Calculated properties

## HfSSe (No. 8)
HSE06+D3 results
lattice constant a: 13.92 Å
lattice constant b: 3.676 Å
lattice constant c: 8.957 Å
density: 6.601 g/cm³
mean distance to the nearest neighbour: 2.566 Å
β of the conventional cell: 107.6 °